ωB97X-D3(BJ) predicts that the transition state for gas-phase ligand exchange between MoH(O)2Br and AlH3 to give MoH2(O)2 and AlH2Br (step 1 of the 2-step path with 2S+1 = 1) has a distance between the Al and Br atoms that become bonded in the reaction of 3.86 Å and an Al-Br Mayer bond order (bond formed by the reaction) of 0.00.